First-principles data

| crystal | space group | case | theory | result | expt. |
|---|---|---|---|---|---|
| (100)-oriented ramsdellite-type O2Ti surface | - | 4.7 Å film | HSE | calculated lowest direct bandgap 4.899 eV | bulk O2Ti (anatase, I41/amd): smallest direct gap = 3.5 eV |
| Cl5Fr2OTa | I4mm | - | r²SCAN | calculated lowest direct bandgap 3.244 eV | - |
| AlGaS3 | Cmc21 | isolated sheet, 2 layers | HSEsol | calculated lowest direct bandgap 3.883 eV; reciprocal of the direction-averaged inverse hole effective mass 1.681 m0 | - |
| IrN2 | P21/c | - | rMS-RPBEl | calculated lowest direct bandgap 1.014 eV | - |